When the adsorbed product of the step O-VOCl2* + NH3 → O-VOCl(NH2)* + HCl (earlier: VOCl3 binds at O-H and loses Cl as HCl) on α-cristobalite SiO2(101) with 4.9 single silanols per nm² (coverage 0.61 per nm²) is calculated with r²SCAN on r²SCAN+rVV10 geometries (remark: the product may have lower forms), the adsorbate-induced vacuum level shift relative to the adsorbate-free surface is 0.13 eV.

We ran HSE06 ΔSCF on a Si atom (bonded to 4 O at 1.59 to 1.66 Å; 2.4 Å from the defect's centre; 3.1 Å into the amorphous SiO2 from the interface at the C face (000-1) of 4H-SiC) at an O vacancy (charge +1; spin moment 1 μB; 5.4 Å into the amorphous SiO2 from the interface at the C face (000-1) of 4H-SiC) in a stack of nitrided SiO2/4H-SiC (polar faces) (remark: atoms' shifts narrowly missed their lab check; one small model of the interface; the mean of any spin-split line; the carrier is trapped on other atoms nearby; the frozen core made Si's shifts 12% too large in test molecules) and found that its Si 2p binding energy shift with respect to the same atom without the defect is 0.13 eV.

When palladium replacing zinc in wurtzite ZnO (space group P63mc, No. 186) (charge +2, spin 1, about C3v symmetry, nucleus: Zn with 4 O at 1.92 to 2.06 Å, 3.02 Å from the atom with the most spin, mean of 3 alike) is calculated with PBEsol on HSE06 geometries (remark: the isotropic part lacks core polarization), the ⁶⁷Zn isotropic hyperfine interaction A_iso is -2.91 MHz and the Zn-67 anisotropic HFCC A_dip (A∥ = A_iso + 2A_dip) is 0.04 MHz.

When a Cl atom (bonded to Hf; one of 2 alike) of intact adsorbed HfCl4 on bare In0.5Ga0.5As(110) surface (coverage 0.69 × 10¹⁴ cm⁻²) is calculated with HSE06 ΔSCF on r²SCAN+rVV10 geometries (remark: not checked against measurements; the alloy is an ordered stand-in), the Cl 2p3/2 binding energy shift relative to Cl bonded to Hf in gas-phase HfCl4 is -2.54 eV.

We ran LAK on r²SCAN geometries on the β polymorph of Ga2O3 (C2/m) with 6.3×10²⁰ titanium atoms per cm³ in place of 1.67% of its gallium atoms (periodic neutral impurity centers, 6 O in the first coordination shell, pristine r2SCAN lattice vectors, non-SOC calculation) (remark: not checked against measurements; dopant states pin the Fermi level, so the carrier count is an estimate) and found that its CB velocity ratio (doped/undoped, corrected for zone folding, at the EF expected for 1 e⁻ per dopant) is 0.98, its spectral weight retained by the unfolded CB at the energy that one electron per dopant would fill it to is 98 %, its Ti contribution to the conduction band at the energy reached by filling it with one electron per dopant is 0.6 % and its CB weight on replaced host atom (undoped, at EF for n = N_dopant) is 0.9 %.

We ran r²SCAN+rVV10 on RuCp2 adsorbed on 4H-SiC(000-1), with one H on each top C atom (adsorbed without dissociation, 1.02/nm²) (remark: not checked against measurements) and found that its adsorption energy (negative if bound) is -0.47 eV.

When a surface Ta atom (bonded to 4 N, and to Cl of the adsorbate; 0.1 Å above the adsorbate-free surface's top heavy atom) beside reacted SiCl2 (split into ClSi (on N and Ta) and Cl (on Ta)) on distorted cubic TaN(100) without adsorbates (coverage 0.65 × 10¹⁴ cm⁻²) is calculated with RPBE ΔSCF on r²SCAN+rVV10 geometries (remark: its lab check passed, but had no case like this; the thin slab distorts; the surface is metastable, as it has a lower form; includes a rearrangement of the slab; the slab is probably too thin, so it may be 0.4 eV off; other products may be lower), the ΔEB(Ta 4f7/2) relative to the substrate line is -0.03 eV.

We ran r2SCAN on a Zn atom (bonded to 5 O at 1.96 to 2.16 Å) in amorphous In-Zn mixed oxide with a molar In-to-Zn ratio of 1:3 (quenched, defect-free, sample ID 6) (remark: such values missed their lab check; a learned potential made the glass) and found that its QCC C_Q for Zn-67 is 25.4 MHz and its η (EFG) is 0.48.

When the band of the scissor of NH2 bonded to Si (3 modes per cell) at the reacting site before the step N-H* + Si(nPr)(OMe)3 → N-Si(nPr)(OMe)2* + MeOH on β-Si3N4(0001) with surface densities of 6.0 nm⁻² for NH2 and 6.0 nm⁻² for NH (slab model with a cell area of 1.5 nm²) is calculated with PBEsol (remark: such values missed their lab check in r2SCAN+rVV10), the intensity-weighted average harmonic wavenumber is 1442 cm-1.

When a Zn atom (bonded to 4 O; 3.18 Å from the defect) at interstitial H (charge +1; as a hydroxyl; nearest metals Zn at 2.3 Å, Zn at 2.6 Å, In at 2.7 Å, Ga at 2.7 Å and Zn at 2.7 Å) in a-InGaZnO4 (cooling rate 270 K/ps) is calculated with HSE06 on r²SCAN geometries (remark: such values missed their lab check; a learned potential made the glass), the QCC C_Q for Zn-67 is 26.4 MHz.

When gaseous Zr(MeCp)2 (name: bis(methylcyclopentadienyl)zirconium) is calculated with binary-encounter-Bethe (BEB) theory on G0W0 levels//ωB97X-D3(BJ) (remark: not checked against measurements), the electron-impact TICS at 50 eV is 37.1 Å², the electron-impact TICS at 70 eV is 38.2 Å², the electron-impact TICS at 100 eV is 36.4 Å², the electron-impact TICS at 200 eV is 28.1 Å², the electron-impact TICS at 500 eV is 16.2 Å² and the electron-impact TICS at 1000 eV is 9.75 Å².

We ran r²SCAN+rVV10//rev-vdW-DF2 on adsorbed H on I-precovered (8.8 nm⁻²) Si-terminated RhSi(011) of MnP type (cell axes ordered b < a < c) (periodic surface cell of 1.58 square nanometres) (remark: the same calculation in rev-vdW-DF2 missed its lab check on clean surfaces) and found that its formation energy relative to H2(g) is -0.29 eV and its ΔE_ads relative to the clean surface (positive = weaker adsorption) is 0.08 eV.